Computed values

## orthorhombic Hf2Ti2In2AlGa (No. 25), m/n superlattice, m = 1, n = 1
r²SCAN results
density of states within about 0.4 eV of the Fermi energy: 0.664 states/eV per atom

## orthorhombic WRh2Co (No. 40)
r²SCAN+rVV10 results
density of states within about 0.4 eV of the Fermi energy: 0.568 states/eV per atom
spin polarization near E_F: -6.41 %
highest spin moment of any atom: 1.400 μB

## orthorhombic RhSn2 (No. 64)
WC results
density of states within about 0.4 eV of the Fermi energy: 0.377 states/eV per atom

## orthorhombic ZrI2Cl (No. 40)
r²SCAN+rVV10 results
remark: doubtful: the cell's symmetry or starting geometry may have kept it from a lower structure
density of states within about 0.4 eV of the Fermi energy: 0.507 states/eV per atom

## tetragonal Ni2Al3 (No. 139)
HSE results
density of states within about 0.4 eV of the Fermi energy: 0.196 states/eV per atom

## monoclinic GePoTe (No. 11)
rev-vdW-DF2 results
density of states within about 0.4 eV of the Fermi energy: 0.476 states/eV per atom

## tetragonal ZrNi2Si2 (No. 139)
HSE results
density of states within about 0.4 eV of the Fermi energy: 0.382 states/eV per atom

## monoclinic Nb2IrPtSi2 (No. 14), m/n superlattice, m = 2, n = 2
HSE12 results
density of states within about 0.4 eV of the Fermi energy: 0.275 states/eV per atom

## rhombohedral WB2 (tungsten diboride) (No. 166)
WC results
density of states within about 0.4 eV of the Fermi energy: 0.277 states/eV per atom

## tetragonal Sc2HfZrN4 (No. 123), m/n superlattice, m = 2, n = 2
r²SCAN-L results
density of states within about 0.4 eV of the Fermi energy: 0.224 states/eV per atom

## orthorhombic LaTeO (No. 64)
GGA-PBEsol results
density of states within about 0.4 eV of the Fermi energy: 0.211 states/eV per atom

## AuB2 (P6/mmm)
GGA-PBEsol results
density of states within about 0.4 eV of the Fermi energy: 0.335 states/eV per atom

## monoclinic TiIr2 (No. 12)
MS1 results
density of states within about 0.4 eV of the Fermi energy: 0.566 states/eV per atom

## tetragonal Cr2Ga (No. 139)
r²SCAN results
density of states within about 0.4 eV of the Fermi energy: 0.728 states/eV per atom
isotropic shear modulus μ (Hill approximation): 111.5 GPa
elastic stiffness constant C11: 362.7 GPa
elastic stiffness constant C12: 140.7 GPa
elastic stiffness constant C13: 145.7 GPa
elastic stiffness constant C33: 295.0 GPa

## tetragonal Mo2CoPt (No. 139)
BEEF-vdW results
density of states within about 0.4 eV of the Fermi energy: 0.898 states/eV per atom

## CdSe (Fm-3m)
GGA-PBEsol results
density of states within about 0.4 eV of the Fermi energy: 0.331 states/eV per atom

## ZrTiTe4 (C2/m)
SCAN results
density of states within about 0.4 eV of the Fermi energy: 0.394 states/eV per atom

## tetragonal HfMn2Co2Zn (No. 115), m/n superlattice, m = 2, n = 2
GGA-PBEsol results
density of states within about 0.4 eV of the Fermi energy: 1.105 states/eV per atom
spin polarization near E_F: -4.76 %
isotropic shear modulus μ (Hill approximation): 69.17 GPa
aggregate Young's modulus Y (VRH): 185.1 GPa
highest spin moment of any atom: 1.104 μB
Poisson's ratio (Voigt–Reuss–Hill average): 0.338

## orthorhombic Sc3Ru2Fe (No. 65)
r²SCAN results
density of states within about 0.4 eV of the Fermi energy: 0.630 states/eV per atom
spin polarization near E_F: -33.07 %
highest spin moment of any atom: 2.716 μB

## Re2S2TeSe (Imm2), 1 + 1 superlattice
AM05 results
density of states within about 0.4 eV of the Fermi energy: 0.131 states/eV per atom

## monoclinic Sn2CdGeSeSTe2 (No. 6), m/n superlattice, m = 1, n = 1
r²SCAN+rVV10 results
density of states within about 0.4 eV of the Fermi energy: 0.157 states/eV per atom

## trigonal Pd2CuNiIn4Bi2 (No. 156), m/n superlattice, m = 2, n = 2
MS2 results
density of states within about 0.4 eV of the Fermi energy: 0.450 states/eV per atom

## CaRhSiN (P4/nmm)
TPSS results
density of states within about 0.4 eV of the Fermi energy: 0.175 states/eV per atom

## monoclinic HfZrTi2Ge2 (No. 11), m/n superlattice, m = 2, n = 2
r²SCAN results
density of states within about 0.4 eV of the Fermi energy: 0.749 states/eV per atom

## WRu2In (Fm-3m)
GGA-PBEsol results
density of states within about 0.4 eV of the Fermi energy: 1.167 states/eV per atom

## orthorhombic ZrTa3Al2 (No. 42)
DFT-LDA results
density of states within about 0.4 eV of the Fermi energy: 0.561 states/eV per atom

## Cu2PdAuSn2 (I4mm), 1 + 1 superlattice
r²SCAN+SOC results
density of states within about 0.4 eV of the Fermi energy: 0.309 states/eV per atom

## tetragonal MoRh (No. 123)
r²SCAN results
density of states within about 0.4 eV of the Fermi energy: 0.576 states/eV per atom

## trigonal NbPtSe3Te (No. 156)
rVV10 results
density of states within about 0.4 eV of the Fermi energy: 0.413 states/eV per atom

## TiNbCo2Cu2 (P-3m1)
GGA-PBEsol results
density of states within about 0.4 eV of the Fermi energy: 0.978 states/eV per atom

## cubic TmCd3 (No. 221)
HSE results
density of states within about 0.4 eV of the Fermi energy: 0.579 states/eV per atom
spin polarization near E_F: -14.52 %
highest spin moment of any atom: 1.071 μB

## A15 niobium-tin
GGA-PBEsol results
remark: doubtful: the average over energy may be far from the value at the Fermi level itself, and can even change the other way
density of states within about 0.4 eV of the Fermi energy: 1.170 states/eV per atom